[DFT-r2SCAN] B31 manganese phosphide, (210) surface, slab: large: adsorption energy of C by r2SCAN = 2.49 eV, adsorption energy of O by r2SCAN = -0.06 eV, adsorption energy of C less that of O by r2SCAN = 2.55 eV